Calculated properties

r2SCAN+U run on rhombohedral K2NiRh3F12 (R-3m, No. 166) finished: minimum rhodium–fluorine bond distance d_min = 1.98 Å, minimum nickel–fluorine bond distance d_min = 1.99 Å, minimum potassium–fluorine bond distance d_min = 2.80 Å
r2SCAN run on monoclinic TaNbO5 (Cc, No. 9) finished: minimum niobium–oxygen bond distance d_min = 1.85 Å, minimum tantalum–oxygen bond distance d_min = 1.89 Å
r2SCAN+rVV10 run on C9H14N2O2S2 (P-1) finished: minimum carbon–hydrogen bond distance d_min = 1.08 Å, minimum carbon–oxygen bond distance d_min = 1.21 Å, minimum carbon–nitrogen bond distance d_min = 1.34 Å, minimum carbon–sulfur bond distance d_min = 1.67 Å
r2SCAN run on K4AgCu3F12 (Im-3m) finished: minimum copper–fluorine bond distance d_min = 1.86 Å, minimum silver–fluorine bond distance d_min = 2.25 Å, minimum potassium–fluorine bond distance d_min = 2.91 Å
r2SCAN run on triclinic YAl2B28 (P1, No. 1) finished: B–B nearest-neighbor distance = 1.72 Å, minimum aluminum–boron bond distance d_min = 2.02 Å, minimum yttrium–boron bond distance d_min = 2.48 Å
r2SCAN+rVV10 run on monoclinic K2Na3GaBr6 (C2/m, No. 12) finished: minimum sodium–bromine bond distance d_min = 2.96 Å, minimum gallium–bromine bond distance d_min = 3.16 Å, minimum potassium–bromine bond distance d_min = 3.19 Å
r2SCAN+U run on monoclinic Np2O2Cl5 (C2/m, No. 12) finished: minimum neptunium–oxygen bond distance d_min = 2.03 Å, minimum neptunium–chlorine bond distance d_min = 2.74 Å
r2SCAN run on Ca3Si2As4 (C2/c) finished: minimum silicon–arsenic bond distance d_min = 2.31 Å, minimum calcium–arsenic bond distance d_min = 2.97 Å
r2SCAN+rVV10 run on monoclinic Cs2RhCl4F2 (C2/m, No. 12) finished: minimum rhodium–fluorine bond distance d_min = 1.92 Å, minimum rhodium–chlorine bond distance d_min = 2.32 Å, minimum cesium–fluorine bond distance d_min = 3.13 Å
r2SCAN run on monoclinic TlPu3F10 (C2/m, No. 12) finished: minimum plutonium–fluorine bond distance d_min = 2.28 Å, minimum thallium–fluorine bond distance d_min = 2.83 Å
r2SCAN+rVV10 run on monoclinic Rb3CePa2Te6 (C2/m, No. 12) finished: minimum protactinium–tellurium bond distance d_min = 3.16 Å, minimum cerium–tellurium bond distance d_min = 3.22 Å, minimum rubidium–tellurium bond distance d_min = 3.58 Å
r2SCAN+rVV10 run on orthorhombic FrAlCl4 (Pnma, No. 62) finished: minimum aluminum–chlorine bond distance d_min = 2.14 Å, minimum francium–chlorine bond distance d_min = 3.58 Å
r2SCAN run on monoclinic Sr2RhAu (P2_1/m, No. 11) finished: minimum rhodium–gold bond distance d_min = 2.72 Å, minimum strontium–rhodium bond distance d_min = 3.17 Å
r2SCAN+rVV10 run on hexagonal Rb3Na2CuP2 (P6_3/mmc, No. 194) finished: minimum copper–phosphorus bond distance d_min = 2.20 Å, minimum rubidium–copper bond distance d_min = 3.08 Å, minimum sodium–phosphorus bond distance d_min = 3.10 Å, minimum rubidium–phosphorus bond distance d_min = 3.47 Å
r2SCAN run on monoclinic Tm5Ir2 (C2/c, No. 15) finished: minimum thulium–iridium bond distance d_min = 2.70 Å
r2SCAN run on orthorhombic WRh2Cu (Pmmn, No. 59) finished: minimum tungsten–rhodium bond distance d_min = 2.60 Å, minimum rhodium–copper bond distance d_min = 2.64 Å
r2SCAN+rVV10 run on monoclinic ZnSn2F6 (C2/m, No. 12) finished: minimum zinc–fluorine bond distance d_min = 2.00 Å, minimum tin–fluorine bond distance d_min = 2.18 Å
r2SCAN run on Ca4Pu3TiN8 (R-3m) finished: minimum titanium–nitrogen bond distance d_min = 2.23 Å, minimum plutonium–nitrogen bond distance d_min = 2.34 Å, minimum calcium–nitrogen bond distance d_min = 2.51 Å
r2SCAN run on monoclinic Rb4OsO4 (C2/m, No. 12) finished: minimum osmium–oxygen bond distance d_min = 1.90 Å, minimum rubidium–oxygen bond distance d_min = 2.77 Å
r2SCAN run on trigonal Ca3Au2Sb (P-3m1, No. 164) finished: minimum calcium–gold bond distance d_min = 2.96 Å, minimum calcium–antimony bond distance d_min = 3.20 Å
r2SCAN+rVV10 run on monoclinic FrAsSe3 (P2_1, No. 4) finished: minimum arsenic–selenium bond distance d_min = 2.27 Å, Se–Se nearest-neighbor distance = 2.33 Å, minimum francium–selenium bond distance d_min = 3.66 Å
r2SCAN+rVV10 run on C16H12FNO2S (P-1) finished: minimum carbon–hydrogen bond distance d_min = 1.08 Å, minimum carbon–nitrogen bond distance d_min = 1.16 Å, C–C nearest-neighbor distance = 1.39 Å, minimum oxygen–sulfur bond distance d_min = 1.42 Å, minimum sulfur–fluorine bond distance d_min = 1.59 Å
r2SCAN+rVV10 run on AgAsS3 (Pnma) finished: S–S nearest-neighbor distance = 2.09 Å, minimum arsenic–sulfur bond distance d_min = 2.22 Å, minimum silver–sulfur bond distance d_min = 2.42 Å
r2SCAN+U run on monoclinic CsCePdCl6 (C2, No. 5) finished: minimum palladium–chlorine bond distance d_min = 2.31 Å, minimum cerium–chlorine bond distance d_min = 2.68 Å, minimum cesium–chlorine bond distance d_min = 3.49 Å
r2SCAN run on hexagonal CaLaPt4Sn2 (P-6m2, No. 187) finished: minimum platinum–tin bond distance d_min = 2.72 Å, minimum calcium–platinum bond distance d_min = 3.06 Å, minimum lanthanum–platinum bond distance d_min = 3.11 Å
r2SCAN+rVV10 run on trigonal Tl2Bi2SnO6 (P-3, No. 147) finished: minimum tin–oxygen bond distance d_min = 2.09 Å, minimum bismuth–oxygen bond distance d_min = 2.27 Å, minimum thallium–oxygen bond distance d_min = 2.47 Å
r2SCAN run on monoclinic Ce6Os2Pb (C2/m, No. 12) finished: minimum cerium–osmium bond distance d_min = 2.45 Å, Ce–Ce nearest-neighbor distance = 2.74 Å, minimum cerium–lead bond distance d_min = 3.36 Å
r2SCAN run on La3Pd6Ag2 (Im-3m) finished: minimum palladium–silver bond distance d_min = 2.78 Å, minimum lanthanum–palladium bond distance d_min = 2.89 Å
r2SCAN run on monoclinic ScPd2Zn2 (C2/m, No. 12) finished: minimum palladium–zinc bond distance d_min = 2.59 Å, minimum scandium–palladium bond distance d_min = 2.73 Å
r2SCAN run on Fe3Pt (Pm-3n) finished: Fe–Fe nearest-neighbor distance = 2.36 Å, minimum iron–platinum bond distance d_min = 2.64 Å
r2SCAN run on tetragonal UCu4Al8 (I4/mmm, No. 139) finished: Cu–Cu nearest-neighbor distance = 2.54 Å, minimum copper–aluminum bond distance d_min = 2.55 Å, Al–Al nearest-neighbor distance = 2.68 Å, minimum uranium–aluminum bond distance d_min = 3.05 Å
r2SCAN run on Ce2(CN2)NBr (Cmmm) finished: minimum carbon–nitrogen bond distance d_min = 1.23 Å, minimum cerium–nitrogen bond distance d_min = 2.32 Å, minimum cerium–bromine bond distance d_min = 3.24 Å